Calculated properties

## gas-phase ion-pair formation e⁻ + InMe3(NHMe2) → InMe2(NHMe2)⁺ + CH3⁻ + e⁻
CCSD(T)//ωB97X-D3(BJ) results
remark: not checked against measurements
thermochemical threshold energy at 0 K: 7.76 eV

## clean Cu(111), N atom (bonded to 2 C and Si, and to Cu of the surface; one of 2 alike) of intact adsorbed SiMe(NMe2)3, θ = 1.14 nm⁻²
RPBE ΔSCF on r2SCAN+rVV10 geometries results
remark: not checked against measurements; the hole is probably overscreened in this small cell
core-level N 1s binding-energy shift (relative to N bonded to 2 C and Si in gaseous SiMe(NMe2)3, after adding the adsorbate-free surface's work function): 0.43 eV

## wurtzite AlN [P63mc], Y on Al's site next to a vacancy of N, charge -2, spin 1/2, about Cs symmetry, nucleus: N with 4 Al at 1.84 to 1.97 Å, 3.73 Å from the atom with the most spin, mean of 2 alike
DD-PBE0 on HSE06 geometries results
isotropic ¹⁴N hyperfine coupling a: 2.92 MHz
axial ¹⁴N hyperfine coupling b (A∥ = a + 2b): 0.58 MHz
quadrupole coupling eQVzz/h of ¹⁴N: -0.28 MHz
net spin on the atom (in its Voronoi cell): 0.009 electrons

## amorphous InGaZnO_x (In/Ga/Zn molar ratio 2/1/3), O atom (bonded to 3 In; 2.97 Å from the defect) at an O vacancy (charge +2; the missing O was bonded to 3 In and 1 Ga; nearest metals In at 2.2 Å, In at 2.3 Å, In at 2.5 Å, Ga at 2.6 Å and Ga at 3.1 Å)
HSE06 on r2SCAN geometries results
remark: such values missed their lab check; a learned potential made the glass
quadrupole coupling C_Q of ¹⁷O: 5.51 MHz

## HfO$_2$(-111) (monoclinic, hydroxylated, 2.3 terminal OH nm⁻² + 2.3 bridging OH nm⁻²), surface Hf atom (bonded to 6 O, and to Cl of the adsorbate; 1.8 Å below the adsorbate-free surface's top heavy atom) beside the adsorbed product of the step O-H* + VOCl3 → O-VOCl2* + HCl, θ = 0.76 nm⁻²
PBEsol ΔSCF on r2SCAN+rVV10 geometries results
remark: its lab check passed, but had no case like this; the product may have lower forms; less sure for a transition metal in a compound
core-level Hf 4f7/2 binding-energy shift (relative to the substrate's own line): 0.07 eV

## Ti2N [P42/mnm], Ca on Ti's site, rich limits set by the pure elements or spontaneous vacancies, ignoring other compounds
r²SCAN results
remark: not checked against measurements
solution energy (Ti-rich, Ca from bulk Ca): 3.04 eV
solution energy (N-rich, Ca from bulk Ca): 0.84 eV

## GaAs [F-43m], Au on Ga's site at the As core of the 30° Shockley partial, Burgers vector 1/6⟨112⟩, line along ⟨110⟩, glide plane (111), core structure: glide set, with its core atoms paired along the line, one defect per 16.0 Å of line
r²SCAN results
distance from Au to its nearest atom (in the bulk, charge -1): 2.49 Å
Löwdin charge of Au (in the bulk, charge -1): 0.67 e
Hirshfeld moment of Au (in the bulk, charge -1): 0.20 μB

## α-cristobalite SiO$_2$(101) with a single-silanol density of 4.9 nm⁻², reaction O-H* + LaCp3 → O-La(C5H5)2* + CpH (first ligand exchange), simulation box cross-sectional area: 1.63 nm2
r2SCAN+rVV10 results
remark: this method missed its lab check on barriers; the path ends above the lowest product, and the step's own rise may be far lower
overall barrier (largest rise from any state to a later one, desorption included): 1.32 eV

## amorphous oxide of In and Zn in the atomic ratio 2:1, O atom (bonded to 4 In; 3.49 Å from the defect) at interstitial H (charge -1; as a hydroxyl; nearest metals Zn at 2.4 Å, Zn at 2.6 Å, In at 2.7 Å, In at 2.8 Å and In at 2.8 Å)
LAK on r2SCAN geometries results
remark: such values missed their lab check; a learned potential made the glass; it may ionize in a larger cell; metals trap two of the electrons, and in HSE06 such forms are almost never as stable as charge +1
quadrupole coupling C_Q of ¹⁷O: 1.77 MHz

## diamond-cubic Ge [Fd-3m], Bi on Ge's site next to C on Ge's site, at the measured lattice, charge +1, C3v symmetry, local vibrational mode: the highest of 2, 2-fold degenerate
HSE06 results
harmonic wavenumber (64-site cell, one k-point): 562 cm-1

## V_As near the In$_{0.5}$Al$_{0.5}$As/In$_{0.5}$Ga$_{0.5}$As(001) interface, with the In$_{0.5}$Al$_{0.5}$As pseudomorphic, 6.6 Å deep in In$_{0.5}$Ga$_{0.5}$As from interface 1, site coordinated by 2 Ga and 2 In
HSE06 results
remark: one site in one model
net spin moment (charge state -2): 1 μB
shortest distance across the vacancy, Ga-In (charge state -2): 2.75 Å
largest Hirshfeld spin of one atom, on Ga (charge state -2): 0.16 μB

## dissociation of adsorbed (CH$_3$)$_3$CNH$_2$ into adsorbed CH$_3$C(CH$_2$)(CH$_3$)NH$_2$ and H on Br-precovered Mo(110) (5.3 Br atoms per nm²), slab area 1.12 × 10⁻¹⁴ cm² per cell
harmonic transition-state theory on rev-vdW-DF2 results
remark: this method missed its lab check on clean surfaces' barriers; the layer rearranges into a higher form than its reference, and a lower one may exist; any barrier to entering the layer is left out; may be too fast, as any rise to the separated fragments isn't counted
log10 of the reaction probability per collision from the gas (300 °C, if the layer doesn't block it): -3.3

## aqueous conversion of [Ca(C2HO4)(H2O)6]⁺ (dodecahedral, singlet, ligand bound by 2 carboxyl O, protonated at carboxyl O) to [Ca(C2HO4)(H2O)7]⁺ (dodecahedral, singlet, ligand bound by 1 carboxyl O, protonated at carboxyl O), balanced by liquid water; ligand, in any protonation state: oxalate
ωB97M-V/SMD//B3LYP-D4 with 12 explicit outer waters and a learned potential's vibrations results
remark: not checked against measurements; unsure by about 10 kJ/mol
standard Gibbs energy change at 25 °C: 13.0 kJ/mol

## amorphous InGaZnO_x (In/Ga/Zn molar ratio 1/1/2), O atom (bonded to 1 Ga and 2 Zn; 3.89 Å from the defect) at interstitial H (charge -1; as a hydroxyl; nearest metals Zn at 2.5 Å, Ga at 2.5 Å, Zn at 2.6 Å, Ga at 2.7 Å and Zn at 2.8 Å)
r²SCAN results
remark: such values missed their lab check; a learned potential made the glass; metals trap two of the electrons, and in HSE06 such forms are almost never as stable as charge +1; includes a lasting rearrangement of the glass
quadrupole coupling C_Q of ¹⁷O: 4.24 MHz
field-gradient asymmetry η: 0.84

## amorphous oxide of Ga and Zn in the atomic ratio 1:1, Zn atom (neighbours O at 1.95, 1.99, 2.00 and 2.24 Å; nearest metal Zn at 2.76 Å; 3.96 Å from the defect) at an O vacancy (charge +2; the missing O was bonded to 2 Ga and 2 Zn; nearest metals Ga at 1.9 Å, Zn at 2.2 Å, Zn at 2.3 Å, Ga at 3.3 Å and Zn at 3.6 Å)
r²SCAN results
remark: such values missed their lab check; a learned potential made the glass; includes a lasting rearrangement of the glass; the sign means little, as η is near 1
quadrupole coupling C_Q of ⁶⁷Zn: 24.0 MHz
field-gradient asymmetry η: 0.87

## amorphous InGaZnO4 with 6.9 OH per nm², band of the Al-O stretch of OH bonded to Al and In (mixed with the symmetric Al-C stretch of CH3 bonded to Al; 2 modes per cell) at the reacting site after the step O-H* + AlMe3 → O-AlMe2* + CH4, 1.2 nm² cell
rev-vdW-DF2 results
remark: one small patch, and a learned potential made the glass; the product may have lower forms
mean length of the stretching bonds: 1.878 Å

## post-reactive complex for RhCl3 + GeH4 → RhHCl2 + GeH3Cl (ligand exchange, gas phase), singlet
ωB97X-D3(BJ) results
Ge-Cl distance (bond that the reaction forms): 2.19 Å
Ge-Cl Mayer bond order (bond that the reaction forms): 0.84

## bare Si0.5Ge0.5(100), with buckled dimers (p(2×2)), Cl atom (in CH3AlCl; bonded to Al, and to Si of the surface) of reacted AlMe2Cl (split into CH3AlCl (on Ge and Si) and CH3 (on Si)), coverage 0.82 per nm²
HSE06 ΔSCF on r2SCAN+rVV10 geometries results
remark: not checked against measurements; one random arrangement of the alloy; other products may be lower
core-level Cl 2p3/2 binding-energy shift (relative to Cl bonded to Al in gaseous AlMe2Cl): -0.42 eV

## hexagonal elemental ruthenium [P6$_3$/mmc], cobalt as a solute on the (0001) face, unreconstructed stepped (01-19) surface, terraces averaging 10.5 Å in width between alternating A- and B-type steps, Co adatom bound to the A-type step (close-packed, square microfacet), 1 Co per 8.1 Å of step length
r2SCAN+rVV10 on rescaled PBEsol geometries results
remark: this functional magnetizes the slab; a lower electronic state may be missing
magnetic moment of Co: 2.0 μB

## amorphous In-Ga-Zn oxide (In:Ga:Zn = 1:4:1), Ga atom (with a share of the trapped electrons; neighbours O at 1.85, 1.87 and 1.96 Å; nearest metal Ga at 2.42 Å; 1.59 Å from the defect) at an O vacancy holding one H (charge -1; as H on metal; the missing O was bonded to 3 Ga; nearest metals Ga at 1.6 Å, Ga at 1.7 Å, Ga at 2.1 Å, Ga at 3.4 Å and Ga at 3.5 Å)
r²SCAN results
remark: such values missed their lab check; a learned potential made the glass; metals trap two of the electrons, and in HSE06 such forms are almost never as stable as charge +1; the sign means little, as η is near 1
quadrupole coupling C_Q of ⁷¹Ga: 13.0 MHz
field-gradient asymmetry η: 0.78

## rutile TiO2 [P42/mnm], Cr on Ti's site, charge +2, atom: O with 1 Cr at 1.69 Å and 2 Ti at 2.16 to 2.22 Å, 1.7 Å from the defect
r2SCAN ΔSCF results
remark: such values missed their lab check; less sure, as charge may have moved towards the hole
core-level O 1s binding-energy shift (relative to the perfect crystal): 0.73 eV
final-state (screening) part of the O 1s shift (relative to the perfect crystal): -0.70 eV

## Al on Ga's site near the interface of amorphous Al2O3 on amorphous InGaZnO4, 2.2 Å into the amorphous InGaZnO4 from interface 1
HISS results
remark: one site in one model; a metastable level in HSE06; includes a wider rearrangement of the stack; involves a charge at which the stack's own anions bond to each other; the same calculation in HSE06 missed its lab check
transition level above valence band of amorphous InGaZnO4 (+2/+1): 2.42 eV

## corundum (aluminum(III) oxide), yttrium-vacancy pair (Y$_{Al}$–Vac$_{O}$), total spin moment of 1 μB in the +3 charge state and 0 μB in the +2 charge state
HSE06 results
transition level above valence band (+3/+2): 0.26 eV
transition level below conduction band (+3/+2): 7.85 eV

## tetragonal SrTiO3 [I4/mcm], Al on Ti's site next to interstitial H, charge +1, spin 1/2, about C1 symmetry, nucleus: Sr with 1 H at 2.44 Å and 11 O at 2.54 to 2.87 Å, 2.85 Å from the atom with the most spin
PBEsol on HSE06 geometries results
remark: some of the distortion may be the host's own; the sign means little, as η is near 1
quadrupole coupling eQVzz/h of ⁸⁷Sr: 13.7 MHz